{"compound": "a-Sb₄₇Te₂₄Se₂₉ (at.%)", "method": "r²SCAN+rVV10", "remark": "a learned potential made the glass", "c_v (harmonic, 100 K) [J g⁻¹ K⁻¹]": 0.183, "c_v (harmonic, 150 K) [J g⁻¹ K⁻¹]": 0.204, "c_v (harmonic, 200 K) [J g⁻¹ K⁻¹]": 0.212, "c_v (harmonic, 250 K) [J g⁻¹ K⁻¹]": 0.217, "c_v (harmonic, 300 K) [J g⁻¹ K⁻¹]": 0.219, "c_v (harmonic, 400 K) [J g⁻¹ K⁻¹]": 0.222}
{"compound": "amorphous 40P₂O₅·20Al₂O₃·35Na₂O·5K₂O", "method": "r²SCAN+rVV10", "remark": "a learned potential made the glass", "c_v (harmonic, 500 K) [J g⁻¹ K⁻¹]": 0.989, "c_v (harmonic, 600 K) [J g⁻¹ K⁻¹]": 1.04}